Computed values

| Crystal | Space group | Method | V/N [Å³ per atom] |
|---|---|---|---|
| monoclinic AgAlCu | Cc | DFT-r2SCAN | 14 |